Simulation summary

crystal  space group  case  method  remark  result
Sn3NiFe2  Cmmm  -  r²SCAN  -  density of states within about 0.4 eV of the Fermi level 0.637 states/eV per atom; spin polarisation near the Fermi level -23.32 %; largest spin moment on one atom 2.575 μB
NiTiSi2(100)  P4/nmm  10.7 Å thick  vdW-DF  -  density of states within about 0.2 eV of the Fermi level 0.724 states/eV per atom
In6Sn  R-3  (10-10) surface, 8.1 Å film  MGGAC  doubtful  work function 4.11 eV
PbGe3Te12  I4/mmm  -  GGA-PBEsol  -  calculated band gap 0.00 eV
NiPdPtMo(110)  P4mm  7.7 Å thick  EV93  -  work function 4.19 eV
InAu2Lu2(100)  P4/mbm  7.7 Å thick  HSE  doubtful: it includes the strain energy of another functional's geometry  surface energy 1.34 J/m²
Al3Ga3PAs5  Pm  neutral Va(Ga) center (next to 3 As and 1 P), 24-atom supercell, elemental reference states  HSE  doubtful: it includes the strain energy of another functional's geometry  formation energy 4.42 eV
VSi2  P3212  Bi substituting for V, 1 in 9  HSE  -  substitution energy 7.78 eV
In4Ga3As7  Cm  Al substituting for In (site 3 of 4), 1 in 12  HSE  -  substitution energy -0.55 eV
In2Cu2SeS3  C2  -  HSE  -  volume 22.3 Å³ per atom
Cu2MgSrSi2  C2/m  -  GGA-PBEsol  -  density of states within about 0.4 eV of the Fermi level 0.398 states/eV per atom
Hg2AgBSe4(100)  I-4  14.4 Å thick  r²SCAN  -  ionization energy 5.66 eV
Ga4Ni3RuY2  P-4m2  Zn(Ga) center (site 2 of 3), 1 of 16 replaced  SG4  -  density of states within about 0.4 eV of the Fermi level 0.601 states/eV per atom
MnV2Ti2(110)  I4/mmm  6.4 Å thick  r2SCAN+rVV10  doubtful  density of states within about 0.2 eV of the Fermi level 1.075 states/eV per atom; spin polarisation near the Fermi level -25.09 %; largest spin moment on one atom 3.289 μB
Ga4SnSb2Se  I-42m  -  HSE  -  lattice constant a 6.068 Å; lattice constant c 12.17 Å
In8Pt6Si  R-3  -  MACE-MPA-0 (machine-learned potential)  -  formation energy -0.48 eV per atom